{"compound": "VZn3–AlGaN2(10-10) interface", "method": "r2SCAN", "specific interface energy γi [J/m^2]": 1.57}
{"compound": "interfacial nitrogen impurity on silicon lattice sites, NiSi(212) on Si(001)", "system": "1.69×10¹⁴/cm²", "method": "HSE06", "remark": "another sort of site lies lower; a coarse k-mesh; an idealized interface; the same calculation in r2SCAN failed its lab check", "dopant-induced shift of the electron Schottky barrier [eV]": 0.00}
{"compound": "amorphous SiO2 on monolayer WS2", "method": "r2SCAN", "remark": "a learned potential made the glass; this method failed its lab check", "insulator density [g/cc]": 2.308, "high-frequency dielectric constant of the insulator": 2.179}
{"compound": "amorphous SiO2/largely crystalline HfO2 with an oxide layer whose cations are 75% Ta and 25% Y", "method": "r2SCAN with HSE06's opening", "remark": "a learned potential made the glass", "calculated band gap of the slab [eV]": 4.767}
{"compound": "NbAu2–β-Ga2O3(001) interface", "method": "r2SCAN with HSE06 band edges", "remark": "this method failed its lab check", "electron barrier height [eV]": 0.04, "hole barrier height [eV]": 4.14}
{"compound": "a-Al0.8Ca0.2O1.4 deposited on GaP", "method": "r2SCAN with hybrid band edges", "remark": "a learned potential made the glass; this method failed its lab check", "conduction band offset (barrier for electrons) [eV]": 1.882, "valence band offset (barrier for holes) [eV]": 2.866}
{"compound": "Cu(001)/W2C(101) (ζ-Fe2N structure) interface", "method": "r2SCAN+rVV10", "work of separation W_sep [J/m^2]": 3.44, "work of adhesion (capped at twice the metal surface energy) [J/m^2]": 3.44, "contact angle [degrees]": 45, "equilibrium interfacial distance d0 [Å]": 1.53}
{"compound": "Sn in place of Si at the interface of Sc3Si5(11-20) on Si(001)", "system": "1.12×10¹⁴ per cm²", "method": "HSE06", "remark": "an idealized interface; the same calculation in r2SCAN failed its lab check", "electron injection barrier at the contact [eV]": 0.22, "SBH for holes [eV]": 0.93}
{"compound": "I4/mmm BaO2(001) on R3m MoS2(0001)", "method": "r2SCAN+rVV10", "work of separation W_sep [J/m^2]": 0.40, "shortest film–substrate distance [Å]": 2.99, "dipole-induced potential shift at the interface [eV]": -0.42}
{"compound": "Ga4GeO8(20-1)/CaCd2Sb2(0001) heterojunction", "method": "r2SCAN+rVV10 with HSE06 band edges", "hole barrier from Ga4GeO8 into CaCd2Sb2 [eV]": -4.53, "electron barrier from CaCd2Sb2 into Ga4GeO8 [eV]": -0.86}
{"compound": "Ga0.375Al0.625N–Al0.875In0.125N heterointerface, coherently strained to (0001)-oriented AlN", "method": "HSE06 with spin–orbit coupling", "remark": "this method failed a lab check: barrier for holes", "hole barrier from Ga0.375Al0.625N into Al0.875In0.125N [eV]": -0.052}
{"compound": "crystalline V3Ir on top of a-ZrO2, with 2 O/nm² at the interface", "method": "r2SCAN", "remark": "a learned potential made the glass; this method failed its lab check", "metal gate effective work function [eV]": 3.927}
{"compound": "P63/mmc NiAs(10-10) on F-43m ZnSe(110)", "method": "r2SCAN+rVV10", "remark": "this method failed a lab check: work of separation", "work of separation W_sep [J/m^2]": 0.38}
{"compound": "CaSi–Si(001) interface, with interfacial F", "method": "r2SCAN", "specific interface energy γi [J/m^2]": -0.42}
{"compound": "AgTcO4(112)/InNbO4(010) heterojunction", "method": "r2SCAN+rVV10 with HSE06 band edges", "hole barrier from AgTcO4 into InNbO4 [eV]": 0.31, "electron barrier from InNbO4 into AgTcO4 [eV]": -2.04}
{"compound": "TiW on top of a-SiO2", "method": "r2SCAN", "remark": "a learned potential made the glass", "metal gate effective work function [eV]": 3.731, "metal work function after separation from the dielectric [eV]": 3.519}
{"compound": "TiW(110) [bcc (110)]/BeSe(110) interface", "method": "r2SCAN+rVV10", "remark": "this method failed a lab check: work of separation", "work of separation W_sep [J/m^2]": 1.98}
{"compound": "MgSiN2(010)/AlN(11-20) heterojunction", "method": "r2SCAN+rVV10 with HSE06 band edges", "hole barrier from MgSiN2 into AlN [eV]": -0.13, "electron barrier from AlN into MgSiN2 [eV]": -0.19}
{"compound": "Pm-3m ZrIr3(111) on Pnna BiNbO4(010)", "method": "r2SCAN+rVV10", "shortest film–substrate distance [Å]": 2.00, "dipole-induced potential shift at the interface [eV]": 1.22}
{"compound": "TaSi2(10-10)/BeTe(110) interface", "method": "r2SCAN+rVV10", "shortest film–substrate distance [Å]": 2.32, "dipole-induced potential shift at the interface [eV]": -0.59}
{"compound": "HfRu(110)/YScO3(100) interface", "method": "r2SCAN+rVV10", "shortest film–substrate distance [Å]": 2.07, "dipole-induced potential shift at the interface [eV]": 1.59}
{"compound": "Pnma GdGaO3(100) on C2221 BaNb2O6(010)", "method": "r2SCAN+rVV10 with HSE06 band edges", "remark": "4f levels left out", "hole barrier from GdGaO3 into BaNb2O6 [eV]": 0.21, "electron barrier from BaNb2O6 into GdGaO3 [eV]": 1.69}
{"compound": "CoPt(100)/KHoS2(10-11) interface", "method": "r2SCAN+rVV10", "shortest film–substrate distance [Å]": 2.30, "dipole-induced potential shift at the interface [eV]": 1.33}
{"compound": "amorphous Hf0.6Al0.4O1.31N0.33 on 4H-SiC", "method": "r2SCAN with hybrid band edges", "remark": "a learned potential made the glass; this method failed a lab check: barrier for electrons", "conduction band offset (barrier for electrons) [eV]": 0.653}